First-principles data

Hg2SeTe (space group R-3m), under 1.5 GPa pressure | revPBE | theoretical band gap: 0.0 eV
In3AlAs4 (space group R3m) | WC | theoretical band gap: 0.0 eV